Simulation summary

We ran harmonic transition-state theory on optB88-vdW//rev-vdW-DF2 on SiH4* dissociation to SiH3* and H* on CH3-precovered (10.3 nm⁻²), Si-terminated C54-TiSi2(111) (1.36 nm² cell) (remark: the same calculation in rev-vdW-DF2 missed its lab check on clean surfaces' barriers; the layer has a lower arrangement that the search missed; the surface itself rearranges; may include a further rebuilding of the surface) and found that its log10 of the reactive sticking probability at 300 °C, assuming no blocking by the layer is -9.9.

We ran LAK ΔSCF on r2SCAN geometries on an O atom (neighbours Ga at 1.83 Å (which has 4 O), Zn at 1.95 Å (4 O), In at 2.08 Å (6 O); 1.52 Å from the defect) at an O vacancy (charge +2; the missing O was bonded to 2 In and 1 Ga; nearest metals Ga at 2.2 Å, In at 2.3 Å, In at 2.4 Å, Zn at 3.0 Å and In at 3.0 Å) in a-In–Ga–Zn–O with cation ratio In:Ga:Zn = 4:1:1 (remark: not checked against measurements; a learned potential made the glass; includes a lasting rearrangement of the glass; without the cell's charged background, about 0.2 eV higher per unit of positive charge) and found that its O 1s core-level binding energy shift relative to the O average in the defect-free film is 0.51 eV.

When the reaction O-H* + O-TiCl3* → (O)2TiCl2* + HCl (later ligand exchange; following O-H* + TiCl4 → O-TiCl3* + HCl; the grafted Ti is bonded to two O and one OH of the surface) on amorphous Ta2O5 with 4.7 OH per nm² (1.27 nm² cell) is calculated with r2SCAN+rVV10 (remark: not checked against measurements; may be largely strain; one patch of a glass that a learned potential made), the ΔE_rxn (separated products) is 0.67 eV, the reaction energy to the adsorbed products, before desorption is 0.40 eV and the energy required to desorb the gaseous product is 0.27 eV.

When the reaction Mo(N(CH3)2)4* → Mo(N(CH3)2)3* + N(CH3)2* on Si-terminated tetragonal MoSi2(112) precovered with 4.8 H per nm² (1.65 nm² cell) is calculated with r2SCAN+rVV10//rev-vdW-DF2 (remark: the same calculation in rev-vdW-DF2 missed its lab check on clean surfaces' barriers; the saddle has no imaginary mode on a rigid slab; the surface itself rearranges), the activation energy from the adsorbed reactant is 0.59 eV.

We ran PBE0-D3(BJ)/SMD//B3LYP-D4 on the aqueous cleavage of the Si-Si bond of SiH2(OH)-SiH3 (a cluster model of silicon) by HF2⁻ with NH4⁺ (3 further explicit waters, etchant at 1 mol/L, its parts already together, associative path) (remark: this method missed its lab check; in ωB97M-V/SMD it lies below a neighboring minimum, so is no barrier from that side) and found that its ΔG_TS4 relative to the sum of the isolated reactants (H transfer, T = 25 °C) is 50.8 kJ mol⁻¹.

We ran HSE06 ΔSCF on r2SCAN geometries on an Ir atom occupying a Si lattice site in 4H-silicon carbide (4H polytype, charge +1, on the Si site with 4 C at 1.88 to 1.89 Å, atom: Si with 4 C at 1.87 to 1.90 Å, 3.1 Å from the defect) (remark: such values missed their lab check; the frozen core may make Si's shifts 10 to 20% too large) and found that its Si 2p core-level shift relative to the same site in the perfect crystal is 0.35 eV and its ΔE_B(Si 2p) relative to the perfect-crystal Si site average is 0.33 eV.

We ran a mean-field microkinetic model on rev-vdW-DF2 (worse than guessing on published processes) on thermal ALD of Ir on Ir(111) using Ir(CH2CHCH2)(CO)3 and N2O (doses: 10 Pa for 2 s then 100 Pa for 10 s, with 5 s purges) (remark: this model missed its lab check; the model has no sink for the precursor's carbon, so any that stays limits growth; rests on which adsorbates are assumed to crowd each other; the precursor may go on decomposing, so the real window may end far lower; the film may be impure; by-products leave only because the model's crowding weakens their binding; near this end, growth that counts as self-limited may still rise with the dose) and found that its bottom of the ALD process temperature window, scan of 50–400 °C is 250 °C.

We ran harmonic transition-state theory on rev-vdW-DF2 on Cl elimination from SiClN(C(CH3)(NCH(CH3)2))(CH(CH3)2)* on Ni/Si-terminated NiSi(010), lattice axes ordered b < a < c, yielding SiN(C(CH3)(NCH(CH3)2))(CH(CH3)2)* + Cl* (remark: this method missed its lab check on barriers; the surface itself rearranges) and found that its log10 of the reverse rate constant in s⁻¹ at 300 °C, per site at unit coverages is 3.0.

When a Ru atom occupying a Ti lattice site in rutile (titanium dioxide) (charge +2, spin 1, about C2 symmetry, nucleus: Ti with 6 O at 1.89 to 2.13 Å, 3.66 Å from the atom with the most spin, mean of 2 alike) is calculated with DD-PBE0 on HSE06 geometries (remark: not checked against measurements; the sign means little, as η is near 1), the quadrupole coupling constant eQV_zz/h for titanium-47 is 24.1 MHz.

We ran HSE06 on r2SCAN geometries on an O atom (bonded to 2 In and 1 Ga; to 1 In and 2 Ga without the defect; 1.95 Å from the defect) at an O vacancy (charge +2; the missing O was bonded to 4 In; nearest metals In at 2.1 Å, In at 2.2 Å, In at 2.2 Å, In at 2.2 Å and Ga at 3.4 Å) in a-In-Ga-O (cation ratio In:Ga = 1:1) (remark: such values missed their lab check; a learned potential made the glass) and found that its C_Q(¹⁷O) is 5.19 MHz.

When an O atom (neighbours Ga at 1.79 Å (which has 4 O), In at 2.11 Å (5 O), In at 2.14 Å (6 O); 3.22 Å from the defect) at an O vacancy with one H 2.5 Å away (charge -1; as H on metal; the missing O was bonded to 2 Ga and 1 Zn; the metals nearest to the vacant site are Ga at 1.4 Å, Zn at 1.6 Å, Ga at 2.9 Å, Ga at 3.4 Å and Zn at 3.4 Å) in a-In–Ga–Zn–O with cation ratio In:Ga:Zn = 2:3:1 is calculated with r2SCAN (remark: such values missed their lab check; a learned potential made the glass; metals trap two of the electrons, and in HSE06 such forms are almost never as stable as charge +1), the C_Q(¹⁷O) is 4.77 MHz and the asymmetry parameter of the nuclear quadrupole interaction is 0.78.

We ran LAK with a full core hole on r2SCAN geometries on a random O atom in low-density a-InGaZnO4 (ρ = 5.24 g/cm³) (defect-free) (remark: such values missed their lab check; a learned potential made the glass) and found that its mean O K-edge absorption centroid energy of the 4 O atoms bonded to 1 Ga and 2 Zn (window 528–548 eV, broadening 1 eV, energy scale calibrated to the measured peak of ZnO) is 538.57 eV, its mean O K-edge absorption centroid energy of the 3 O atoms bonded to 2 In and 1 Ga (window 528–548 eV, broadening 1 eV, energy scale calibrated to the measured peak of ZnO) is 538.46 eV, its mean O K-edge absorption centroid energy of the 7 O atoms bonded to 2 In and 2 Zn (window 528–548 eV, broadening 1 eV, energy scale calibrated to the measured peak of ZnO) is 538.39 eV, its mean O K-edge absorption centroid energy of the 6 O atoms bonded to 1 In and 2 Ga (window 528–548 eV, broadening 1 eV, energy scale calibrated to the measured peak of ZnO) is 538.48 eV, its centre of gravity of the oxygen K-edge absorption spectrum over 528–548 eV, with 1 eV broadening and calibration to the measured peak of ZnO, averaged across the 13 sites with 1 In, 1 Ga and 1 Zn as bonded neighbours is 538.42 eV and its centre of gravity of the oxygen K-edge absorption spectrum over 528–548 eV, with 1 eV broadening and calibration to the measured peak of ZnO, averaged across the 3 sites with 1 In, 1 Ga and 2 Zn as bonded neighbours is 538.54 eV.